Task: estimate the DFT (PBEsol) result for SnAlAu (#59) (2 + 2 superlattice).
Answer: bulk modulus 83 GPa

Task: estimate the HSE06 hybrid DFT result for Bi2Cd2SrBaH2 (#11) (2 + 2 superlattice).
Answer: computed band gap 0.7 eV

Q: What does AM05+SOC give for FeCo2Ni2 (P4/m) (1 + 1 superlattice)?
A: The net magnetic moment is 1.4 μB per atom.

Q: What does DFT (PBEsol) give for InGdO3 (#164) (2 + 2 superlattice) (remark: doubtful)?
A: The hole mass (harmonic mean over directions) is 0.792 m_e.